Calculated properties

Q: What does r2SCAN give for MgRu$_{6}$Ga$_{5}$ (#71)?
A: The plasma energy ħω_p is 5.55 eV, the v$_{F}$,rms is 4.51 ×10⁵ m/s, the figure of merit ρ$_{0λ}$ is 8.12 ×10⁻¹⁶ Ω m², the ħω_p,min is 5.21 eV, the highest plasma frequency ω$_{p}$ in any direction is 5.92 eV and the figure of merit ρλ along the optimal transport axis is 7.37 ×10⁻¹⁶ Ω m².